crystal; case; method; remark; ΔE of the final state (reference: passivated site alone at q = 0 and free H2S) [eV]
Si• with Ge, O and Si back bonds near the interface of HfO2/SiO2 on Si0.75Ge0.25(001) coherently strained to Si; 0.6 Å into the Si0.75Ge0.25 from interface 1, the upper (001) face of Si0.75Ge0.25 against SiO2, total charge 0, reaction: Si-H + H2S → Si-SH + H2; r2SCAN; "one path at one site in one model; an end point may not be fully relaxed; the products have a lower arrangement; not checked against measurements"; 0.28